DFT results

When SiHCl₃* dissociation to SiCl₃* + H* over I-precovered (5.9 nm⁻²), Si-terminated C54-TiSi₂(111) (1.36 nm² of surface per periodic cell) is calculated with harmonic transition-state theory on RPBE//rev-vdW-DF2 (remark: the layer has a lower arrangement that the search missed; the barrier may be too high, as the path starts above the reactants' lowest state; the surface itself rearranges; the layer rearranges into a higher form than its reference, and a lower one may exist; may be too fast, as any rise to the separated fragments isn't counted), the log10 of the reactive sticking probability at 300 °C, assuming no blocking by the layer is -31.2. We ran rev-vdW-DF2 on breakdown of CHCHC already adsorbed on rhodium (100) into C₂H₂* and adsorbed C (remark: this method missed its lab check) and found that its forward barrier Ea,fwd, referenced to the adsorbed reactant is 0.28 eV. We ran RPBE//rev-vdW-DF2 on the reaction Ni(iPr-amd)2(g) + 2 SiH4(g) → NiSi2(s) + 2 CH3CH(CH3)NCHCH3(g) + 2 CH3CN(g) + C2H4(g) + 5 H2(g) (iPr-amd: N,N'-diisopropylacetamidinate) (remark: this method missed its lab check, putting depositions too far uphill) and found that its electronic energy change of the reaction, ΔE is 0.38 eV, its ΔrG at 200 °C, pi = 1 bar for every gas is -5.28 eV, its ΔrG at 300 °C, pi = 1 bar for every gas is -6.30 eV and its ΔrG at 400 °C, pi = 1 bar for every gas is -7.33 eV. When iodine trapped by the rhodium vacancy in rhodium aluminide (RhAl) (Pm3̄m) (iodine with 8 Al and 6 Rh in its coordination shell) is calculated with r2SCAN meta-GGA, the closest I-Al contact is 2.75 Å, the closest I-Rh contact is 3.01 Å and the off-centre distance of iodine from the closest ideal rhodium site (vacated) is 0.00 Å.